Simulation summary

Mo4SiCN2 [Pmm2]; optB88-vdW; formation energy -0.21 eV per atom